Simulation summary

formula & symmetry & system & method & remark & ionization energy [eV] \\
\hline
trigonal Ga₂TeSe & P3m1 & free-standing 2D crystal, 2-layer stack & PBEsol+D3(BJ) & doubtful & 4.76 \\
monoclinic WMo₂Se₄Te₂ & Cm & free-standing 2D crystal, 2-layer stack & r²SCAN+D3(BJ) & doubtful & 5.58 \\
monoclinic BiSb₃Se₆ & P2₁/m & (100) slab, t_film = 11.4 Å & DFT (PBEsol) & - & 5.06 \\
MoO2 & - & (111) film, about 8 Å thick & DFT (PBEsol) & - & 4.66 \\
Ca2CdO3 & Immm & (001) surface, 20.0 Å film & OFR2 & - & 3.31 \\
orthorhombic CsRbAuP & Ama2 & (010) slab, t_film = 19.0 Å & r²SCAN+D4 & - & 1.95 \\
Hf3PtS8 & - & neutral S vacancy (site 1 of 4) in a sheet, 36-atom cell & DFT (r2SCAN) & - & 6.26 \\
tetragonal Zn₂OS & I-42d & (110) slab, t_film = 7.0 Å & r²SCAN+rVV10 & - & 6.20 \\